Computed values

[mTASK] ZrSnSSe3 (P3m1), at a pressure of 1.5 GPa: calculated bandgap energy = 1.32 eV
[DFT-HSE06] TaTiN2 (Pmma): calculated bandgap energy = 0.00 eV
[DFT (LDA)] hexagonal Sb2Te (P-3m1), biaxially strained by +1% in the (0001) plane: calculated bandgap energy = 0.00 eV
[r2SCAN+SOC] CaHfPt2Al (I-4m2): calculated bandgap energy = 0.00 eV
[rev-vdW-DF2] Ir2ZnGe (Fm-3m): calculated bandgap energy = 0.00 eV
[DSH] Fr6Te2SeS (P3): calculated bandgap energy = 3.27 eV
[DD-PBE0] LiLa2CuO2Te2 (P-4m2): calculated bandgap energy = 2.67 eV
[HSEsol] MgTiCu4In2 (P4/mmm): calculated bandgap energy = 0.00 eV